Simulation summary

subsurface P_i in TaSi2(10-12) (Si termination), P: 1.0 at./nm², strongest-binding site 2.15–4.3 Å deep / r2SCAN+rVV10 on rescaled rev-vdW-DF2 geometries (remark: the same calculation in rev-vdW-DF2 missed its lab check on pure metals; metastable, as a structure with a displaced host atom lies over 1 eV lower) / incorporation energy of P with μ_P = E(PH3) − 3/2 E(H2) (gas-phase molecules, negative when exothermic) 3.99 eV / energy with respect to surface-adsorbed P 5.39 eV
subsurface interstitial F under the Co/Si-terminated CoSi2(110) surface, 1.2 F atoms/nm², most stable site 2.15 to 4.3 Å deep / RPBE on rescaled rev-vdW-DF2 geometries (remark: the same calculation in rev-vdW-DF2 missed its lab check on pure metals) / energy change on inserting one F atom into the solid from gaseous HF with evolution of ½ H2 gas (negative if energy is released) 2.78 eV / energy with respect to surface-adsorbed F 3.78 eV
Si-terminated C49-TiSi2(021) with subsurface interstitial O, axes a < c < b, 1.2 O atoms/nm², most stable site up to 2.37 Å deep / r2SCAN+rVV10 on rescaled rev-vdW-DF2 geometries (remark: the same calculation in rev-vdW-DF2 missed its lab check on pure metals; the real surface would probably be partly covered by its own adatoms; metastable, as a structure with a displaced host atom lies lower) / E_abs (O reference: H2O(g) − H2(g), exothermic if < 0) 0.96 eV / energy with respect to surface-adsorbed O 2.28 eV
subsurface interstitial Cl under the Sc-terminated ScSi(010) surface, axes c < a < b, 1.7 Cl atoms/nm², most stable site 2.15 to 4.3 Å deep / RPBE on rescaled rev-vdW-DF2 geometries (remark: the same calculation in rev-vdW-DF2 missed its lab check on pure metals; metastable, as a structure with a displaced host atom lies over 1 eV lower) / energy change on inserting one Cl atom into the solid from gaseous HCl with evolution of ½ H2 gas (negative if energy is released) 2.37 eV / energy with respect to surface-adsorbed Cl 4.51 eV
subsurface interstitial P under the Pd(100) surface, 1.6 P atoms/nm², most stable site up to 2.15 Å deep / rev-vdW-DF2 (remark: this method missed its lab check on pure metals; a host atom moved far off its site; metastable, as a structure with a displaced host atom lies lower) / incorporation energy of P with μ_P = E(PH3) − 3/2 E(H2) (gas-phase molecules, negative when exothermic) -1.93 eV / energy with respect to surface-adsorbed P 1.02 eV
subsurface interstitial S under the Al-terminated γ-TiAl(110) surface, indices of the four-atom cell, 1.5 S atoms/nm², most stable site 2.15 to 5 Å deep / BEEF-vdW on rescaled rev-vdW-DF2 geometries (remark: the same calculation in rev-vdW-DF2 missed its lab check on pure metals; metastable, as a structure with a displaced host atom lies lower) / E_abs (S reference: H2S(g) − H2(g), exothermic if < 0) 0.94 eV / energy with respect to surface-adsorbed S 3.05 eV
subsurface Cl_i beneath Si/Ti-terminated Ti5Si3(0001), Cl in its lowest-energy position at depths up to 2.15 Å, 2.1 atoms nm⁻² / RPBE on rescaled rev-vdW-DF2 geometries (remark: the same calculation in rev-vdW-DF2 missed its lab check on pure metals; run without spin, though it may be magnetic) / energy change on inserting one Cl atom into the solid from gaseous HCl with evolution of ½ H2 gas (negative if energy is released) 0.23 eV / energy with respect to surface-adsorbed Cl 2.50 eV
N in a subsurface interstice of the Mo/Si-terminated tetragonal MoSi2(110) slab, N: 1.9 at./nm², strongest-binding site 2.15–4.3 Å deep / RPBE on rescaled rev-vdW-DF2 geometries (remark: the same calculation in rev-vdW-DF2 missed its lab check on pure metals) / incorporation energy of N with μ_N = E(NH3) − 3/2 E(H2) (gas-phase molecules, negative when exothermic) 3.83 eV / energy with respect to surface-adsorbed N 3.86 eV
subsurface B_i in ZrSi2(021) (Si termination), axis convention c < a < b, Γ_B = 1.6 nm⁻², preferred site between 2.58 and 5.16 Å deep / BEEF-vdW on rescaled rev-vdW-DF2 geometries (remark: the same calculation in rev-vdW-DF2 missed its lab check on pure metals; metastable, as a structure with a displaced host atom lies lower) / incorporation energy of B with μ_B = E(BH3) − 3/2 E(H2) (gas-phase molecules, negative when exothermic) 0.90 eV / energy with respect to surface-adsorbed B 1.49 eV
subsurface S_i in Al3Ta(110) (Al termination), S: 1.4 at./nm², strongest-binding site 2.15–5 Å deep / RPBE on rescaled rev-vdW-DF2 geometries (remark: the same calculation in rev-vdW-DF2 missed its lab check on pure metals; metastable, as a structure with a displaced host atom lies over 1 eV lower) / E_abs (S reference: H2S(g) − H2(g), exothermic if < 0) 3.95 eV / energy with respect to surface-adsorbed S 5.48 eV
subsurface interstitial S under the N-terminated ε-TaN(10-11) surface, S: 1.2 at./nm², strongest-binding site 2.15–4.3 Å deep / rev-vdW-DF2 (remark: this method missed its lab check on pure metals) / E_abs (S reference: H2S(g) − H2(g), exothermic if < 0) 5.96 eV / energy with respect to surface-adsorbed S 9.04 eV
subsurface C_i beneath Ni/Si-terminated NiSi(010), b < a < c setting, C coverage 1.7 nm⁻², lowest-energy site 2.15–4.3 Å deep / rev-vdW-DF2 (remark: this method missed its lab check on pure metals; metastable, as a structure with a displaced host atom lies lower) / C incorporation energy referenced to gaseous CH4 minus 2 H2 (negative means exothermic) 3.64 eV / energy with respect to surface-adsorbed C 1.88 eV
subsurface interstitial O under the Si/Ti-terminated TiSi(210) surface, axes b < c < a, 1.0 O atoms/nm², most stable site up to 2.15 Å deep / r2SCAN+rVV10 on rescaled rev-vdW-DF2 geometries (remark: the same calculation in rev-vdW-DF2 missed its lab check on pure metals; a host atom moved far off its site) / E_abs (O reference: H2O(g) − H2(g), exothermic if < 0) -0.17 eV / energy with respect to surface-adsorbed O 1.51 eV
subsurface P_i beneath Al/Ru-terminated RuAl(110), P: 1.3 at./nm², strongest-binding site 2.15–4.3 Å deep / BEEF-vdW on rescaled rev-vdW-DF2 geometries (remark: the same calculation in rev-vdW-DF2 missed its lab check on pure metals; a host atom moved far off its site; metastable, as a structure with a displaced host atom lies lower) / incorporation energy of P with μ_P = E(PH3) − 3/2 E(H2) (gas-phase molecules, negative when exothermic) 1.70 eV / energy with respect to surface-adsorbed P 3.62 eV